Computed values

r²SCAN+rVV10, with independent particles gives AgRe2B3 in P-3m1, No. 164 a k_film(193 nm) of 2.05, a n (film, λ = 193 nm) of 2.02 and a thickness giving an optical density (OD) of 3 at a wavelength of 193 nm of 51 nm.
r²SCAN+rVV10, with independent particles gives IrPdIn2 in P21 a k_film(193 nm) of 1.97, a n (film, λ = 193 nm) of 1.78 and a thickness giving an optical density (OD) of 3 at a wavelength of 193 nm of 54 nm.
r²SCAN with the gap of HSE06, with independent particles gives IrReY2BaH12 in R3m, No. 160 a k_film(193 nm) of 1.26 and a n (film, λ = 193 nm) of 2.67.
r²SCAN, with independent particles predicts that Be3Ni4Mn in P4/mmm, No. 123 has a k_film(193 nm) of 1.76, a n (film, λ = 193 nm) of 1.28 and a thickness giving an optical density (OD) of 3 at a wavelength of 193 nm of 63 nm.
r²SCAN, with independent particles gives Ta2CAs2 in R-3m, No. 166 a k_film(193 nm) of 2.41 and a n (film, λ = 193 nm) of 1.72.
r²SCAN, with independent particles predicts that GaPt2Pd3I2 in I-4m2, No. 119 has a k_film(193 nm) of 1.42 and a n (film, λ = 193 nm) of 1.96.
r²SCAN, with independent particles gives Ni3YDyP3O in P4/nmm, No. 129 a k_film(193 nm) of 1.36 and a n (film, λ = 193 nm) of 2.27.
r²SCAN, with independent particles gives TaTiB2 in I41md, No. 109 a k_film(193 nm) of 2.10, a n (film, λ = 193 nm) of 2.14 and a thickness giving an optical density (OD) of 3 at a wavelength of 193 nm of 50 nm.
r²SCAN+rVV10 with the gap of HSE06, with independent particles gives Sb3AsO6 in P21 a k_film(193 nm) of 1.27 and a n (film, λ = 193 nm) of 2.26.
r²SCAN, with independent particles gives IrBaSi3 in I4mm, No. 107 a k_film(193 nm) of 2.22, a n (film, λ = 193 nm) of 1.65 and a thickness giving an optical density (OD) of 3 at a wavelength of 193 nm of 49 nm.
r²SCAN with the gap of HSE06, with independent particles predicts that Tl2KCl3 in Cmmm, No. 65 has a k_film(193 nm) of 1.34 and a n (film, λ = 193 nm) of 1.73.
r²SCAN with the gap of HSE06, with independent particles gives Ta2SrN4 in P21, No. 4 a k_film(193 nm) of 1.20 and a n (film, λ = 193 nm) of 2.22.